DFT results

Task: estimate the HSE06 hybrid DFT result for RbKLiBi (P21/m).
Answer: calculated density 3.583 g/cc, avg. NN distance r$_{NN}$ 3.226 Å, a-axis length 6.842 Å, lattice parameter b 6.478 Å, length of lattice vector c 7.297 Å and β angle of the conventional unit cell 102.6 °